Simulation summary

## GaAs doped to 10^18.35 cm⁻³ with beryllium, grown at 500 °C in 10^−0.5 bar of hydrogen with the anion chemical potential a fraction 0.5 of the way from the anion-poor to the anion-rich limit, and subsequently annealed at 500 °C
r²SCAN results
remark: an upper limit
log10 of the number of compensating elementary charges per cm³: 12

## Si with 25% Ge, doped with 10^19.5 cm⁻³ Ga, grown at 900 °C
HSE (25% exact exchange in Si, 33% in Ge) defect energies with mass action results
remark: an upper limit
log10 of the number of compensating elementary charges per cm³: 12